Calculated properties

* Cu_Si substitutional defect at the (112) symmetric [1-10]-tilt grain boundary in C11b MoSi2, ground-state solute position, one solute per 0.82 nm² of boundary: r²SCAN d_min(Cu-Si) at the Cu solute 2.17 angstrom, d_min(Cu-Mo) at the Cu solute 2.54 angstrom, Cu solute charge from Bader analysis -0.42 e, V_Voronoi of the Cu solute 13.4 Å³
* interstitial Cu at the Σ13 (510)[001] symmetric tilt grain boundary in diamond-cubic Si, most stable site, charge 0, one solute atom per 1.51 nm²: r²SCAN d_min(Cu-Si) at the Cu solute 2.30 angstrom, Cu solute charge from Bader analysis -0.11 e, V_Voronoi of the Cu solute 18.5 Å³
* Cu substituting for Co at the coincidence interface of Si-terminated CoSi2(111) with Ta-terminated WC-type TaN(0001), preferred site, area per solute 0.86 nm², surface cell ratio 7:12, relative rotation 10.9°, residual TaN strain -2.2% / -2.2%: r²SCAN (remark: an idealized interface, with no sites tried inside the TaN) d_min(Cu-Si) at the Cu solute 2.32 angstrom, d_min(Cu-Ta) at the Cu solute 2.79 angstrom, Cu solute charge from Bader analysis -0.48 e, V_Voronoi of the Cu solute 13.4 Å³
* Cu-for-Si substitution at the CSL interface of tetragonal MoSi2(110) and TiN(111) (Ti-terminated), preferred site, area per solute 0.71 nm², surface cell ratio 4:9, relative rotation 0.1°, residual TiN strain 0.9% / 0.6%: r²SCAN (remark: an idealized interface, with no sites tried inside the TiN) d_min(Cu-Si) at the Cu solute 2.46 angstrom, d_min(Cu-Ti) at the Cu solute 2.62 angstrom, d_min(Cu-Mo) at the Cu solute 2.67 angstrom, Cu solute charge from Bader analysis -0.45 e, Hirshfeld magnetic moment on the Cu solute atom 0.00 μ_B, V_Voronoi of the Cu solute 14.0 Å³